Computed values

Calculations on Cl₆Cs₂Sb [No. 141] ((100) plane strained biaxially by -4.5%) with PBEsol (remark: doubtful) yield a longest distance from Cs to its first shell of neighbours of 3.708 Å.

Calculations on CsLuO₆Ti₂ [No. 38] (at a pressure of 3 GPa) with r2SCAN yield a longest distance from Cs to its first shell of neighbours of 3.060 Å and a change in volume of -3.047 %.